Simulation summary

At the HSE06 level, the Zr_Nb defect in 1T-niobium diselenide (25% Zr-doped) shows an average DOS within approximately ±0.4 eV of the Fermi level of 0.423 states/eV per atom.
At the mBJ level, the Pt_Nb defect in double perovskite strontium aluminum niobate (1 out of 4) shows a total spin moment ms of the cell of 1 μB and a maximum local spin moment of 0.401 μB.
At the PBEsol level, a rhombohedral Al1 Cu2 Pt1 Sc4(11-20) slab in R-3m, rhombohedral (4.6 Å thin film) shows a surface energy σ of 1.4 J m-2.
According to PBEsol, AgAu3Sb in C2/c (remark: doubtful: the k-mesh, or the interpolation on it, may be too coarse) has a cell parameter a of 5.085 angstrom, a b lattice parameter of 14.99 angstrom, a c-axis length of 5.057 angstrom and an interaxial angle β in the conventional cell of 107.7 deg.
According to PBEsol, a monoclinic Au1 Sb1 Sn3(001) slab in P2₁/c, monoclinic (12.0 Å thin film) has a mean distance to the closest neighbouring atom of 2.798 angstrom, a slab thickness between the outermost nuclei of 11.50 angstrom and a smallest interatomic separation of 2.689 angstrom.
According to PBEsol+SOC, NiCo3 in Pm-3m has a magnetic moment per atom of 1.4 μ_B/atom.
According to r²SCAN, a (001) thin film of Ca3 In2 Mg2 (≈10-Å-thick layer with the outermost Ca substituted by Sr, indices in the ordered crystal's lattice basis) has an average DOS within approximately ±0.2 eV of the Fermi level of 0.589 states/eV per atom.
At the PBEsol level, the neutral Oᵢ defect in rhombohedral K1 O8 S2 V1 in R-3, rhombohedral (36-atom simulation cell) shows a maximum atomic displacement in the host lattice of 2.126 angstrom.